Simulation summary

compound & space group & case & method & remark & result \\
\hline
Mg3Hg4STe6 & R3m & - & r2SCAN & - & volume per atom 33.1 Å³/atom \\
Ti-Ni-Hg compound Ti$_8$NiHg$_3$ & No. 123 & - & HSE06 & - & density of states within about 0.4 eV of the Fermi energy 0.633 states/eV per atom \\
Ra$_2$Sr$_2$SiGe & No. 115 & at the lattice parameters of Ba$_2$Sr$_2$SiGe & r2SCAN & - & elastic constant C$_{33}$ 58.41 GPa; elastic constant C$_{44}$ 7.39 GPa; Voigt-Reuss-Hill Poisson ratio ν$_{VRH}$ 0.316; polycrystalline P-wave velocity 2.977 km/s; polycrystalline transverse sound velocity 1.543 km/s; θ$_D$ from the mean sound velocity 150.0 K \\
HfGeSn$_2$Se$_8$ & No. 2 & at the lattice parameters of HfZrSn$_2$Se$_8$ & r²SCAN+D3(BJ) & - & mean nearest-neighbor separation 2.649 Å; ⟨d$_{NN}$⟩ (Ge site, 6-fold coordination) 2.613 Å \\
Pb$_8$Te$_3$SeH$_8$ & No. 12 & - & PBEsol & - & formation enthalpy 0.08 eV/atom \\
Pt-Ir-Al compound PtIr$_4$Al$_5$ & No. 83 & - & PBEsol & - & density of states within about 0.2 eV of the Fermi energy 0.430 states/eV per atom \\
C$_8$H$_7$SbTe$_2$ & No. 4 & ε$_{biax}$ = -1% in the (001) plane & rVV10 & - & volume per atom 14.1 Å³/atom \\
BaNiIrSi2 & I-4m2 & - & HSE06 & - & computed electronic band gap 0.00 eV \\
gold indium germanide Au$_6$In$_2$Ge & No. 12 & at the lattice parameters of Au$_6$In$_2$Ag & PBEsol & - & mean nearest-neighbor separation 2.844 Å; ⟨d$_{NN}$⟩ (Ge site, 10-fold coordination) 2.877 Å \\
chromium indium silicide Cr$_6$InSi & No. 200 & +2% (001) biaxial strain, out-of-plane dimension fixed & r²SCAN+rVV10 & - & density of states within about 0.2 eV of the Fermi energy 0.691 states/eV per atom \\
zinc indium tin oxide ZnIn$_2$SnO$_6$ & No. 146 & - & MACE-MPA-0 (machine-learned potential) & - & lowest optical-branch frequency at the BZ center (negative for an imaginary mode) 102.5 cm-1 \\
CrPt4 & P-1 & -3.6% biaxial strain in the (100) plane & PBEsol+SOC & - & net spin moment 0.00 μB/atom \\
CaSiN$_2$ & No. 122 & - & PBEsol & - & formation enthalpy -1.39 eV/atom \\
Mo3Ag4Cu & P2/m & - & PBEsol & - & computed electronic band gap 0.00 eV \\
CaAlBSnO6 & R3 & - & PET-OMat-S (machine-learned potential) & - & volume per atom 12.3 Å³/atom \\
Mn$_6$NO & No. 148 & - & r²SCAN+rVV10 & not the ground state; doubtful: it includes the strain energy of another functional's geometry & formation enthalpy 0.05 eV/atom \\